Ni3Te2 (P21/m) was studied in r2SCAN, where its average atomic basin volume of nickel from Bader analysis equals 12.1 Å^3 and its average atomic basin volume of tellurium from Bader analysis equals 25.2 Å^3. Ni<sub>4</sub>Sr<sub>2</sub>GeP<sub>3</sub> (P-4m2, tetragonal) was studied in r2SCAN, where its average atomic basin volume of strontium from Bader analysis equals 16.1 Å^3, its average atomic basin volume of nickel from Bader analysis equals 13.1 Å^3, its average atomic basin volume of germanium from Bader analysis equals 16.4 Å^3 and its average atomic basin volume of phosphorus from Bader analysis equals 18.8 Å^3. Within r2SCAN, FeMn<sub>3</sub> (Pmmm, orthorhombic) is found to have an average atomic basin volume of manganese from Bader analysis of 13.1 Å^3 and an average atomic basin volume of iron from Bader analysis of 13.6 Å^3. Within r2SCAN, InRh<sub>4</sub>Nb<sub>3</sub> (Pmma, orthorhombic) is found to have an average atomic basin volume of niobium from Bader analysis of 13.6 Å^3, an average atomic basin volume of rhodium from Bader analysis of 17.7 Å^3 and an average atomic basin volume of indium from Bader analysis of 15.3 Å^3.